First-principles data

| crystal | system | method | remark | result |
|---|---|---|---|---|
| amorphous Si3N4 functionalized with NH2 (4.3/nm²) and NH (4.3/nm²) | etch step (*N)Si(OH)3 + H2O(g) + H2O(g) → *NH + H2O(g) + Si(OH)4(g) (H2O breaking the last Si-N back bond, with a second H2O as the proton's relay; once the site has reacted with 2 H2O), Si site, reactant r(Si-O) = 1.63, 1.64, 1.64 Å and r(Si-N) = 1.71 Å, rupture of the 1.71 Å bond, A_cell = 1.16 nm² | HSE06-D3(BJ)//r2SCAN+rVV10 | not checked against measurements; its edge-sharing tetrahedra may be unusually reactive; one patch of a glass that a learned potential made; one site of one small amorphous model; the surface is metastable, as it has a lower form | reaction energy from separated reactants to separated products 0.67 eV; ΔE_rxn from isolated reactants to adsorbed products (before desorption) -1.08 eV; total desorption energy of the two gaseous products 1.75 eV |
| amorphous HfSiO4 | reaction Si-O + CH3OH → Si-OCH3 + H-O of one molecule with one Si-O bond, at one 1.59 Å bond picked for a low product, with the attacked Si bonded to 4 O, and the leaving O to 1 Si and 1 Hf at an angle of 103° to the bond | r2SCAN+rVV10 | this method missed its lab check on reaction energies; a learned potential made the glass; other bonds change too; the search is unsure in glasses with a metal | energy of the product minus that of the free molecule plus the empty glass -1.06 eV |
| the reaction CuI* + Al* → AlI* + Cu* on Al-terminated θ-CuAl2(001) precovered with 15.7 Al per nm² | 1.46 nm² cell | rev-vdW-DF2 | this method puts whole depositions too far uphill; the surface itself rearranges; it may split as it lands; an adsorbed state may be short-lived | ΔrE for separately adsorbed species -0.18 eV |
| surface reaction Al(CH3)2Cl(ads) + NiCl2(ads) → Al(CH3)2Cl2(ads) + NiCl(ads) on Al/Ni-terminated NiAl(110) | - | RPBE//rev-vdW-DF2 | this method puts whole depositions too far uphill | ΔrE for separately adsorbed species 0.00 eV |
| SiH4(ads) → SiH3(ads) + H(ads) on Si-terminated tetragonal WSi2(112), N(CH3)2-precovered at 4.0 nm⁻² | periodic surface cell of 1.24 square nanometres | r2SCAN+rVV10//rev-vdW-DF2 | not checked against measurements | ΔrE for separately adsorbed species -0.76 eV |
| α-cristobalite SiO2(101) slab with 4.9 single Si–OH groups per square nanometer of surface | reaction O-W(NtBu)2(NMe2)* → O-WH(NtBu)2* + MeN=CH2 (β-hydride elimination; following O-H* + W(NtBu)2(NMe2)2 → O-W(NtBu)2(NMe2)* + HNMe2; the grafted W is bonded to one O of the surface), computational cell spanning 1.63 nm^2 | rev-vdW-DF2//r2SCAN+rVV10 | not checked against measurements | reaction energy ΔE with the products at infinite separation 2.08 eV; energy change to the adsorbed products, before desorption 1.61 eV; ΔE for desorption of the volatile product 0.47 eV |
| the reaction CF* → C* + F* on Rh(100) | - | RPBE//rev-vdW-DF2 | not checked against measurements | ΔrE for separately adsorbed species -0.30 eV |
| MgO(111) after hydroxylation, with a bridging OH density of 13.1 nm⁻² | etch step *Mg + *OH + HI(g) → *Mg-I + H2O(g) (HI turning OH into H2O), lateral cell size: 0.91 nm² | HSE06-D3(BJ)//r2SCAN+rVV10 | not checked against measurements | reaction energy from separated reactants to separated products -0.76 eV |
| the reaction cyclo[CH2CH2CH2CHCH]* → cyclo[CH2CH2CHCHCH]* + H* on Si/Ti-terminated Ti5Si3(0001) | - | RPBE//rev-vdW-DF2 | not checked against measurements; the program warned about an electronic state | ΔrE for separately adsorbed species -0.54 eV |
| the reaction Mo(OH)Cl4* + H* → MoCl4* + H2O* on Mo/N-terminated β-Mo2N(001) | - | RPBE//rev-vdW-DF2 | this method puts whole depositions too far uphill | ΔrE for separately adsorbed species 0.36 eV |
| dissociation of adsorbed IrF into adsorbed Ir and F on Ir(100) | - | optB88-vdW//rev-vdW-DF2 | this method puts whole depositions too far uphill | ΔrE for separately adsorbed species 0.97 eV |
| elementary step AlClI2* → AlClI* + I* on the Al/Cu-terminated η2-CuAl(001) surface, with cell axes ordered b < c < a | - | optB88-vdW//rev-vdW-DF2 | this method puts whole depositions too far uphill | ΔrE for separately adsorbed species -0.01 eV |
| reaction Ta(NH2)Cp(CO)2* → Ta(NH2)Cp(CO)* + CO* on N-terminated ε-TaN(10-11) | - | RPBE//rev-vdW-DF2 | this method puts whole depositions too far uphill | ΔrE for separately adsorbed species -0.52 eV |
| the reaction Hf(CpH)(NH2)Cl2* → Hf(CpH)(NH2)Cl* + Cl* on Hf/N-terminated HfN(100) | - | RPBE//rev-vdW-DF2 | this method puts whole depositions too far uphill | ΔrE for separately adsorbed species -0.19 eV |
| reaction (EtCp)* → cyclo[C(CHCH3)CHCHCHCH]* + H* on Al-terminated Ni2Al3(10-11) | - | rev-vdW-DF2 | not checked against measurements | ΔrE for separately adsorbed species -0.30 eV |
| reaction CH3OH* + I* → CH3O* + HI* on the Mo(111) surface | - | RPBE//rev-vdW-DF2 | not checked against measurements | ΔrE for separately adsorbed species 1.53 eV |